DFT results

PBEsol run on tetragonal Sc₂InAl₂N₅ (I4/mmm), ε_[001] = +1%, uniaxial finished: me* = 0.26 m_0
PBE run on orthorhombic Ti₂N₂O (Cmc2₁), fixed Ge₂N₂O cell (remark: doubtful) finished: me* = 1.15 m_0